LAK on r2SCAN geometries run on amorphous phase of In-Ga-Zn-O with 3:1:1 cation stoichiometry, O atom (neighbours In at 2.12 Å (which has 4 O), In at 2.21 Å (6 O), In at 2.26 Å (5 O), In at 2.27 Å (6 O); 2.7 Å from the defect) at an O vacancy holding one H (charge 0; as H on metal; the missing O was bonded to 3 In; nearest metals In at 2.0 Å, In at 2.1 Å, In at 2.1 Å, Ga at 3.5 Å and In at 3.8 Å) (remark: not checked against measurements; a learned potential made the glass; it may ionize in a larger cell; this form is never the stable one in HSE06) finished: ¹⁷O Fermi contact term = -64.2 MHz, smallest-magnitude principal component of the oxygen-17 hyperfine interaction = -54.3 MHz, ¹⁷O hyperfine tensor eigenvalue of second-largest magnitude = -54.8 MHz, ¹⁷O hyperfine tensor eigenvalue of greatest magnitude = -83.4 MHz
HSE06 on r2SCAN geometries run on amorphous In-Ga oxide (In:Ga = 1:2), O atom (neighbours Ga at 1.89 Å (which has 4 O), Ga at 1.95 Å (3 O), In at 2.16 Å (5 O), In at 2.28 Å (7 O); 3.01 Å from the defect) at an O vacancy holding one H (charge 0; as H on metal; the missing O was bonded to 2 Ga; nearest metals Ga at 1.6 Å, Ga at 1.9 Å, Ga at 2.6 Å, In at 3.2 Å and Ga at 3.5 Å) (remark: not checked against measurements; a learned potential made the glass; it may ionize in a larger cell; this form is never the stable one in HSE06) finished: ¹⁷O Fermi contact term = -69.6 MHz, smallest-magnitude principal component of the oxygen-17 hyperfine interaction = -63.1 MHz, ¹⁷O hyperfine tensor eigenvalue of second-largest magnitude = -63.3 MHz, ¹⁷O hyperfine tensor eigenvalue of greatest magnitude = -82.5 MHz